{"compound": "OS3Sr4", "space_group": "Pm-3m", "method": "GGA-PBE", "volume per atom [Å3/atom]": 26}
{"compound": "P2V", "space_group": "P6/mmm", "method": "GGA-PBEsol", "density of states N(E) averaged over approximately E_F ± 0.2 eV [states/eV per atom]": 0.837, "average electron speed at the Fermi level [10⁵ m/s]": 4.963}
{"compound": "W2GeSi", "space_group": "P-6m2", "method": "r²SCAN", "electron-phonon resistivity at 300 K [μΩ-cm]": 15}
{"compound": "RhS2", "space_group": "P42/mnm", "method": "PET-OMAD-S (machine-learned potential)", "lowest optical phonon frequency at Γ (imaginary shown as negative) [cm⁻¹]": -105.4}
{"compound": "Ag", "system": "(001) plane strained biaxially by +1.5%", "method": "r²SCAN", "300 K lattice-scattering resistivity in the basal plane [μΩ-cm]": 1.848, "300 K lattice-scattering resistivity along c [μΩ-cm]": 1.835, "electron-phonon coupling strength λ": 0.145, "300 K electron mean free path [nm]": 47.78, "lab value": "unstrained Ag (Fm-3m): electron–phonon coupling constant = 0.1 (point-contact (transport-like) lambda, free-electron model, point-contact spectroscopy); unstrained Ag (fcc, Fm-3m): resistivity = 1.62 μΩ cm (293 K), resistivity = 1.61 μΩ cm (298 K)"}
{"compound": "zinc-blende AlP", "space_group": "F-43m", "method": "PET-OMAD-S+D3(BJ) (machine-learned potential)", "E_form [eV/atom]": -0.5, "lab value": "formation enthalpy = -0.8628 eV/atom (single crystal, 298 K)"}
{"compound": "VAlN2", "space_group": "P-4m2", "method": "DFT-LDA", "net magnetic moment μ [μ_B/atom]": 0.3}
{"compound": "Al3NP2", "space_group": "Imm2", "method": "GGA-PBEsol", "shear sound speed (polycrystalline) [km/s]": 4.651, "θ_D from elastic constants [K]": 606.5}